wurtzite InN, Ta incorporated on the In sublattice, charge state +2, free-carrier scattering neglected, directionally averaged
functional: r2SCAN + T-matrix and Boltzmann transport
remark: this method missed its lab check on dopants that give free carriers; the defect's scattering is probably a little low
κ_ph (T = 300 K, n_def = 1 × 10¹⁷ cm⁻³): 118 W/(m K)
κ_ph (T = 300 K, n_def = 1 × 10¹⁸ cm⁻³): 117 W/(m K)
phonon thermal conductivity at 300 K and a defect density of 1 × 10¹⁹ cm⁻³: 108 W/(m K)
phononic thermal conductivity at 300 K with 1 × 10²⁰ defects per cubic centimeter: 70.4 W/(m K)
300 K lattice thermal conductivity at a defect density of 1E21 cm-3: 27.3 W/(m K)

alpha-Ga2O3 (R-3c), Mn on Ga's site, charge +1, 3 unpaired electrons, no free-carrier scattering, 1e20 defects/cm³, averaged over directions
functional: HSE06 (partly with r2SCAN force constants) + T-matrix and Boltzmann transport
remark: the same calculation in r2SCAN missed its lab check on dopants that give free carriers; the defect's scattering is probably a little low; leaves out scattering by the defect's spin or reorientation
LTC at 300 K with the defect modelled solely by changes in interatomic force constants: 14.2 W/(m K)

wurtzite AlN, interstitial Au, defect charge +1, conc. 1E20 cm-3, w/o free-carrier scattering, directional avg.
functional: HSE06 (partly with r2SCAN force constants) + T-matrix and Boltzmann transport
remark: the same calculation in r2SCAN missed its lab check on dopants that give free carriers; the defect's scattering is probably a little low; rough, as an atom is too loosely held to be harmonic
phonon thermal conductivity at 300 K with mean free paths limited to 20 nm by boundary scattering: 24.6 W/(m K)
phonon thermal conductivity at 300 K with mean free paths limited to 100 nm by boundary scattering: 44.9 W/(m K)
phonon thermal conductivity at 300 K with mean free paths limited to 1000 nm by boundary scattering: 62.9 W/(m K)

3C-SiC (F-43m), Br on C's site, charge +1, no free-carrier scattering, 1e20 defects/cm³
functional: HSE06 (partly with r2SCAN force constants) + T-matrix and Boltzmann transport
remark: the same calculation in r2SCAN missed its lab check on dopants that give free carriers; the defect's scattering is probably a little low; may not be converged in the phonon mesh; from a small supercell, whose images affect the defect strongly
LTC at 300 K with the defect modelled solely by changes in interatomic force constants: 273 W/(m K)

wurtzite ZnO (P63mc, hexagonal), N incorporated on the O sublattice, q = +1, S = 2/2, n_def = 1×10²⁰ cm⁻³, without phonon–carrier scattering, orientational average
functional: HSE06 (partly with r2SCAN force constants) + T-matrix and Boltzmann transport
remark: the same calculation in r2SCAN missed its lab check on dopants that give free carriers; the defect's scattering is probably a little low; leaves out scattering by the defect's spin or reorientation; from a small supercell, whose images affect the defect strongly
LTC at 300 K with the defect modelled solely by changes in interatomic force constants: 24.7 W/(m K)

wurtzite BeO (P63mc), C on Be's site, charge -2, C relaxed off the site, like an interstitial beside a vacancy, no free-carrier scattering, 1e20 defects/cm³, averaged over directions
functional: r2SCAN + T-matrix and Boltzmann transport
remark: this method missed its lab check on dopants that give free carriers
κ_L (300 K, defect mass perturbation only): 343 W/(m K)

MgO (Fm-3m), Pd on Mg's site, charge +2, no free-carrier scattering, 1e20 defects/cm³
functional: HSE06 (partly with r2SCAN force constants) + T-matrix and Boltzmann transport
remark: the same calculation in r2SCAN missed its lab check on dopants that give free carriers
κ_L (300 K, defect mass perturbation only): 44.8 W/(m K)